Calculations on monoclinic ZnHgSe2 in Cm, No. 8 (+1% [001] uniaxial strain) with DFT-r2SCAN yield a lowest optical phonon at the zone centre (negative if imaginary) of 16.74 cm⁻¹.
With DFT-HSE06, we obtain for cubic MnNiPtAl in F-43m, No. 216 (remark: doubtful: the run may have ended in a false, metastable or unconverged electronic or spin state) a lowest optical phonon at the zone centre (negative if imaginary) of 152.1 cm⁻¹.
With MACE-MPA-0 (machine-learned potential), we obtain for cubic HfCo2Ga in Fm-3m, No. 225 (-1% [111] uniaxial strain) a lowest optical phonon at the zone centre (negative if imaginary) of 184.9 cm⁻¹.
Calculations on rhombohedral Ga7P3As3Sb in R3m, No. 160 (+2.4% [0001] uniaxial strain) with MACE-MPA-0 (machine-learned potential) yield a lowest optical phonon at the zone centre (negative if imaginary) of 32.17 cm⁻¹.
With r²SCAN+rVV10, we obtain for hexagonal TiTe2 in P63/mmc, No. 194 a lowest optical phonon at the zone centre (negative if imaginary) of 25.93 cm⁻¹.
With DFT-r2SCAN, we obtain for orthorhombic TiRh2 in Cmmm, No. 65 a lowest optical phonon at the zone centre (negative if imaginary) of 96.93 cm⁻¹.
Calculations on monoclinic Bi2Si2O7 in C2/m, No. 12 with r²SCAN+D3(BJ)-ATM yield a lowest optical phonon at the zone centre (negative if imaginary) of 59.11 cm⁻¹, a mean electronic relative permittivity of 3.979 and a long-wavelength refractive index (mean over directions) of 1.995.
Calculations on monoclinic Zn4Se3Te in Cm, No. 8 with PBEsol+D3 yield a lowest optical phonon at the zone centre (negative if imaginary) of 36.25 cm⁻¹.
Calculations on orthorhombic BaCaMo4O8 in Amm2, No. 38 (+2.4% [001] uniaxial strain) with DFT-r2SCAN yield a lowest optical phonon at the zone centre (negative if imaginary) of 84.85 cm⁻¹.
Calculations on triclinic Cs3RbAs4H4 in P1, No. 1 (1 GPa) with DFT-PBEsol yield a lowest optical phonon at the zone centre (negative if imaginary) of 40.22 cm⁻¹.
Calculations on beta-KrF2 in P42/mnm with BEEF-vdW yield a lowest optical phonon at the zone centre (negative if imaginary) of 36.32 cm⁻¹.
Calculations on monoclinic Zr2VTiSi4 in Pm, No. 6 with DFT-PBEsol yield a lowest optical phonon at the zone centre (negative if imaginary) of 156.8 cm⁻¹, an electron-phonon coupling constant λ of 0.327 and an electrons' mean free path at 300 K of 4.785 nm.
With PET-OMat-S (machine-learned potential), we obtain for monoclinic NbVC in P21/m, No. 11 a lowest optical phonon at the zone centre (negative if imaginary) of 176.7 cm⁻¹.
With DFT-HSE06, we obtain for tetragonal Hf2Mn in I4/mmm, No. 139 (in the Ta2Mn lattice) a lowest optical phonon at the zone centre (negative if imaginary) of 117.6 cm⁻¹.
Calculations on orthorhombic Si7C in Amm2, No. 38 with Tersoff (force field) yield a lowest optical phonon at the zone centre (negative if imaginary) of 180.9 cm⁻¹.
With DFT-r2SCAN, we obtain for rhombohedral CdAl4As4S in R3m, No. 160 a lowest optical phonon at the zone centre (negative if imaginary) of 41.70 cm⁻¹, a mean lattice thermal conductivity at 300 K of 19.69 W/(m K), a lattice thermal conductivity across the c axis at 300 K of 25.65 W/(m K) and a mean lattice thermal conductivity at 300 K with a single isotope of each element of 19.94 W/(m K).
Calculations on orthorhombic K3AuO2 in Ibam, No. 72 with DFT-PBEsol yield a lowest optical phonon at the zone centre (negative if imaginary) of 47.05 cm⁻¹, a mean electronic relative permittivity of 3.712 and a long-wavelength refractive index (mean over directions) of 1.927.
With PET-OMAD-S (machine-learned potential), we obtain for PdAuZn in I4mm a lowest optical phonon at the zone centre (negative if imaginary) of 100.4 cm⁻¹.
Calculations on tetragonal Zn2SiO4 in I-42m, No. 121 with PET-OMat-S+D3(BJ) (machine-learned potential) yield a lowest optical phonon at the zone centre (negative if imaginary) of 137.8 cm⁻¹, a mean lattice thermal conductivity at 300 K of 18.84 W/(m K), a lattice thermal conductivity across the c axis at 300 K of 17.30 W/(m K), a lattice thermal conductivity along the c axis at 300 K of 21.93 W/(m K) and a mean lattice thermal conductivity at 300 K with a single isotope of each element of 19.68 W/(m K).
With DFT-HSE06, we obtain for tetragonal CdHgZn2Te4 in P-4m2, No. 115 a lowest optical phonon at the zone centre (negative if imaginary) of 29.39 cm⁻¹.
Calculations on tetragonal SrCdBiF in P4/nmm, No. 129 (-1% [110] uniaxial strain) with PET-OMat-S (machine-learned potential) yield a lowest optical phonon at the zone centre (negative if imaginary) of 42.08 cm⁻¹.
With AM05, we obtain for Cd2GeO4 in I-42m a lowest optical phonon at the zone centre (negative if imaginary) of 82.89 cm⁻¹.
With DFT-HSE06, we obtain for rhombohedral WRu3Si4 in R3, No. 146 (in the WRu3Ge4 lattice) a lowest optical phonon at the zone centre (negative if imaginary) of 118.4 cm⁻¹.
With GFN1-xTB (tight binding), we obtain for tetragonal Ag3CuCl4 in I-42m, No. 121 (+3.6% (100) biaxial strain) a lowest optical phonon at the zone centre (negative if imaginary) of 42.75 cm⁻¹.
Calculations on orthorhombic Mg3STe2 in Imm2, No. 44 with PET-MAD-S 1.6 (machine-learned potential) yield a lowest optical phonon at the zone centre (negative if imaginary) of 53.53 cm⁻¹.
Calculations on tetragonal BiCuSeO in P4/nmm, No. 129 (+0.75% (001) biaxial strain) with DFT-PBEsol yield a lowest optical phonon at the zone centre (negative if imaginary) of 49.43 cm⁻¹.
Calculations on SbInSe3 in R3c with DFT-PBEsol yield a lowest optical phonon at the zone centre (negative if imaginary) of 32.79 cm⁻¹.
With DFT-r2SCAN, we obtain for Y2ZrO5 in Cmc21 (on the lattice of Bi2ZrO5) a lowest optical phonon at the zone centre (negative if imaginary) of 41.43 cm⁻¹, a mean electronic relative permittivity of 3.634 and a long-wavelength refractive index (mean over directions) of 1.906.
Calculations on SrCaZn in P4/nmm with DFT-r2SCAN yield a lowest optical phonon at the zone centre (negative if imaginary) of 61.71 cm⁻¹.
When unstrained BeO (P63mc) is measured, the electronic permittivity is 3 (optical dielectric constant). When unstrained BeO (bromellite (wurtzite type), P63mc) is measured, the refractive index is 1.719 (at 589 nm). Calculations on β-BeO (+3% (110) biaxial strain) with r²SCAN+D3(BJ) yield a lowest optical phonon at the zone centre (negative if imaginary) of 196.1 cm⁻¹, a mean electronic relative permittivity of 2.893 and a long-wavelength refractive index (mean over directions) of 1.701.
With DFT-r2SCAN, we obtain for tetragonal Ag4TiTe4 in I-42m, No. 121 a lowest optical phonon at the zone centre (negative if imaginary) of 30.88 cm⁻¹, a mean electronic relative permittivity of 9.243 and a long-wavelength refractive index (mean over directions) of 3.040.
Calculations on Cd4SbAsI2 in I-4 with DFT-HSE06 yield a lowest optical phonon at the zone centre (negative if imaginary) of 25.72 cm⁻¹.